{"formula": "Hg2 I1 P1", "sg": "#160", "case": "nanosheet, 1 layer", "xc": "PET-OMat-S (machine-learned potential)", "remark": "doubtful: it includes the strain energy of another functional's geometry", "ΔE_f [eV atom⁻¹]": -0.06}